* NbV3O8 in P2/m: r²SCAN+U E_f -2.64 eV/atom
* Ti15WS32 in R-3m: r²SCANh E_f -1.46 eV/atom
* Ba3Ag4Au4 in Immm: DFT-r2SCAN E_f -0.50 eV/atom
* Pd4SnAs in P21/m: DFT-r2SCAN E_f -0.42 eV/atom
* TiVC in Pnma: DFT-r2SCAN E_f -0.62 eV/atom
* YRh4Ga3 in P4/mmm: DFT-r2SCAN E_f -0.73 eV/atom
* tetragonal double perovskite Sr2CaWO6: r²SCAN+rVV10 E_f -3.11 eV/atom
* α-aluminum(III) oxide in R-3c: rev-vdW-DF2 E_f -3.22 eV/atom; vs expt.: formation enthalpy = -1675.7 kJ/mol (α)
* half-Heusler ThNiSn: r²SCAN+rVV10 E_f -0.73 eV/atom
* LuAg40Sb7S32 in Cm: r²SCANh E_f -0.25 eV/atom
* AgAuTeSe3 in P21/m: r²SCAN+rVV10 E_f -0.10 eV/atom
* MgZrO3 in R3c: DFT-HSE06 E_f -3.24 eV/atom